Calculated properties

According to PBEsol ΔSCF on r2SCAN geometries, the (Ga(Si) + Cl(C)) complex in 4H-SiC (4H polytype, charge 0, on the Si site with 4 C at 1.89 to 1.90 Å and the C site with 4 Si at 1.88 to 1.90 Å, atom: Cl with 3 Si at 2.21 to 2.58 Å and 1 Ga at 2.35 Å, part of the defect) (remark: such values missed their lab check, which had only other elements) has a Cl 2p core-level binding energy shift relative to substitutional Cl on the C site in charge state +3 of -1.73 eV.
At the PBEsol ΔSCF on r2SCAN geometries level, the (Y(Zr) + Cl(O)) complex in monoclinic ZrO2 [P2_1/c] (charge 0, on the O site with 3 Zr at 2.05 to 2.16 Å, atom: Cl with 4 Zr at 2.44 to 3.28 Å, 9 O at 2.62 to 3.02 Å and 1 Y at 2.69 Å, part of the defect) (remark: such values missed their lab check, which had only other elements) shows a Cl 2p core-level binding energy shift relative to substitutional Cl on the O site in charge state +1 of -0.25 eV.